{"formula": "HgTe₆", "sg": "C2", "xc": "HSE", "theoretical minimum direct band gap [eV]": 1.09}